Computed values

crystal  space group  system  functional  remark  result
CuZn  -  (110)-oriented slab, ~8 Å thick  rSCAN  -  density of states within about 0.2 eV of the Fermi energy 0.343 states/eV per atom
B2 RhAl  Pm-3m  -  LDA  -  density of states within about 0.2 eV of the Fermi energy 0.289 states/eV per atom
Mo3CrN4  P-3m1  (10-10) surface, 12.3 Å film  PBE  doubtful  density of states within about 0.2 eV of the Fermi energy 0.610 states/eV per atom
WNi  P4/mmm  -  PBEsol  -  density of states within about 0.2 eV of the Fermi energy 0.906 states/eV per atom; average Fermi velocity 4.204 10⁵ m/s
ordered W0.8Mo0.2 (100) surface  C2/m  6.4 Å thick film  r2SCAN+rVV10  -  density of states within about 0.2 eV of the Fermi energy 0.893 states/eV per atom
Ru  -  (111)-oriented slab, ca. 11 Å thick, outermost ruthenium exchanged for copper  PBEsol  -  density of states within about 0.2 eV of the Fermi energy 0.912 states/eV per atom
FeTi2S2Se2  C2/m  (001) surface, 15.7 Å film  PBE  doubtful  density of states within about 0.2 eV of the Fermi energy 0.522 states/eV per atom
Ti2TaWN2  P4mm  -  PBEsol  -  density of states within about 0.2 eV of the Fermi energy 0.780 states/eV per atom; Hill-averaged shear modulus G_H 114.6 GPa; polycrystalline Young's modulus (Hill) 296.5 GPa; elastic stiffness coefficient c11 435.5 GPa; elastic stiffness coefficient c12 187.8 GPa; elastic stiffness coefficient c13 166.7 GPa
Mg2Zn (001) surface  C2/c  5.0 Å thick film  PBE  -  density of states within about 0.2 eV of the Fermi energy 0.509 states/eV per atom
rutile-type IrO2 (001) surface  -  7.9 Å thick film  PBE  -  density of states within about 0.2 eV of the Fermi energy 0.849 states/eV per atom
NbWS4  Cm  isolated sheet, 2 monolayers  PBE  -  density of states within about 0.2 eV of the Fermi energy 0.458 states/eV per atom
LaCu2Sn2  P4/nmm  -  r2SCAN  doubtful  density of states within about 0.2 eV of the Fermi energy 0.327 states/eV per atom